{"compound": "MFM capacitor at 0 V (ferroelectric: Pca21 Hf0.5Zr0.5O2 (001), both electrodes: Si-terminated CoSi2 (001))", "system": "8 cation planes thick, ordered alloy, fluorite-type CoSi2 strained to fit the film, abrupt single-domain model, polarization counted from cubic fluorite, with 1/2 O removed and 1/2 F added for each outermost cation at its top interface, polarized toward the top interface, at the interface that the polarization points away from", "method": "r2SCAN+rVV10", "remark": "not checked against measurements; the electrode is strained by up to 5.1%", "N_contacts/A for Hf(film)–Si(electrode) [per nm²]": 11.4, "length of the shortest contact between hafnium in the film and silicon in the electrode [angstrom]": 3.22, "interatomic distance averaged over Hf(film)···Si(electrode) contacts [angstrom]": 3.33}